We ran HSE06 on an O-site vacancy adjacent to a S atom occupying an O lattice site (V_O–S_O) in m-hafnium oxide (charge +1, spin 1/2, on the O site with 3 Hf at a mean 2.08 Å and the O site with 3 Hf at a mean 2.08 Å, about C1 symmetry, nucleus: Hf with 5 O at 2.07 to 2.16 Å and 1 S at 2.37 Å, 3.56 Å from the atom with the most spin) and found that its spin density integrated over the atom's Voronoi cell is 0.123 electrons, its atomic s spin population ρ_s (PAW sphere) is 0.001 electrons, its atomic p spin population ρ_p (PAW sphere) is 0.003 electrons and its d-orbital spin population in the atom's PAW sphere is 0.055 electrons.